Calculated properties

At the DFT (r2SCAN) level, Li$_{4}$GeCO$_{6}$ (space group C2, #5) (at 12 GPa) (remark: doubtful) shows a CBM effective mass of 1.56 m_e. According to DFT-PBE, Si$_{6}$GeC$_{5}$ (space group P31m, #157) (-1% (0001) biaxial strain) has a CBM effective mass of 0.35 m_e. At the DFT-PBEsol level, Sc5Al3N8 (space group P-6m2) shows a CBM effective mass of 0.54 m_e. At the TPSS level, Pb$_{2}$ZrSnO$_{6}$ (space group I4mm, #107) shows a CBM effective mass of 0.32 m_e. At the DFT-PBE level, Sc$_{2}$PbTiO$_{6}$ (space group P4/mmm, #123) (keeping the Sc$_{2}$PbHfO$_{6}$ lattice) shows a CBM effective mass of 1.38 m_e. According to DFT-PBEsol, SrSnO$_{2}$ (space group P2$_{1}$/m, #11) (under +2.25% shear between [001] and [010]) has a CBM effective mass of 0.94 m_e. According to DFT-PBEsol, Ga$_{3}$B$_{2}$N$_{5}$ (space group I-4m2, #119) (under +1.5% shear between [001] and [110]) (remark: doubtful) has a CBM effective mass of 0.37 m_e. According to DFT-PBE, Al2YLuO6 (space group #123) has a CBM effective mass of 0.47 m_e. At the DFT (r2SCAN) level, GaSc$_{5}$N$_{6}$ (space group P-6m2, #187) shows a CBM effective mass of 0.56 m_e. According to WC, ordered Sc$_{0.5}$Al$_{0.5}$N (space group P4/mmm, #123) ((110) biaxial strain, ε$_{∥}$ = +1.6%, ε$_{⊥}$ = 0) has a CBM effective mass of 0.23 m_e. At the DFT (r2SCAN) level, CoZnCr$_{4}$O$_{8}$ (space group F-43m, #216) shows a CBM effective mass of 1.85 m_e. At the rev-vdW-DF2 level, BePbF$_{4}$ (space group Pnma, #62) shows a CBM effective mass of 0.80 m_e. According to DFT-PBEsol, an atomically thin sheet of ordered W$_{0.5}$Mo$_{0.5}$S$_{2}$ (ε$_{xx}$ = +1.5%, other strain components zero, x ∥ shortest lattice vector) has a CBM effective mass of 0.39 m_e. At the GFN1-xTB (tight binding) level, ordered Ge$_{0.125}$Si$_{0.875}$C (space group R3m, #160) ((0001) biaxial strain, ε$_{∥}$ = +1.6%, ε$_{⊥}$ = 0) shows a CBM effective mass of 0.58 m_e. At the DFT (r2SCAN) level, wurtzite MgO (space group P63mc) shows a CBM effective mass of 0.36 m_e. At the rev-vdW-DF2 level, MnHfO$_{2}$Br$_{2}$ (space group Pmm2, #25) ([010] axis strained by +3.6%, remaining dimensions unchanged) (remark: doubtful) shows a CBM effective mass of 3.45 m_e. At the DFT-PBEsol level, SnSi2O6 (space group C222) (on the lattice of GeSi2O6) shows a CBM effective mass of 0.69 m_e. According to DFT-PBEsol, Li$_{2}$ZnTiH$_{8}$ (space group P-1, #2) (-3% [001] uniaxial strain) (remark: doubtful) has a CBM effective mass of 1.61 m_e. At the DFT-PBE level, HfZrO4 (space group P21/c) (+3.38% shear strain between [001] and [010]) (remark: doubtful) shows a CBM effective mass of 0.76 m_e. At the DFT (LDA) level, ScTaO$_{4}$ (space group P-4m2, #115) (remark: doubtful) shows a CBM effective mass of 0.62 m_e. According to DFT-PBEsol, GeSi3O8 (space group C2) (+1.6% uniaxial strain along [010]) has a CBM effective mass of 0.61 m_e. At the DFT (LDA) level, CuTe$_{2}$Cl (space group P2$_{1}$/c, #14) shows a CBM effective mass of 0.59 m_e. According to DFT-PBEsol, TaNb3N4 (space group C2) (remark: doubtful: the k-points may have missed a band edge, or a crossing of bands) has a CBM effective mass of 0.48 m_e. At the r2SCAN+rVV10 level, monoclinic HfO$_{2}$ shows a CBM effective mass of 1.37 m_e. According to DFT (r2SCAN), CdSc$_{2}$Te$_{4}$ (space group I-4, #82) (remark: doubtful) has a CBM effective mass of 0.57 m_e. Measurements on SiO2 (amorphous) find an electron mass of 0.5 m_e (film, tunnelling effective mass, thermally grown thin oxide, Fowler-Nordheim tunnelling). At the GLLB-SC level, high quartz (SiO$_{2}$) shows a CBM effective mass of 0.56 m_e. At the SCAN level, KScHf$_{2}$O$_{6}$ (space group Amm2, #38) (remark: doubtful) shows a CBM effective mass of 2.12 m_e. At the SCAN level, Ba2ZrTiO6 (space group Fm-3m) shows a CBM effective mass of 0.66 m_e. At the DFT (LDA) level, GaAl$_{2}$B$_{2}$As$_{5}$ (space group Imm2, #44) shows a CBM effective mass of 0.36 m_e. According to optB88-vdW, Sc2AlN3 (space group Immm) (-0.5% biaxial strain in the (001) plane) has a CBM effective mass of 0.33 m_e. At the DFT-PBE level, Hf3ZrO8 (space group P-4m2) shows a CBM effective mass of 1.05 m_e. According to DFT (LDA), Cs2Ga2Br3Cl3 (space group Fmm2) has a CBM effective mass of 0.25 m_e.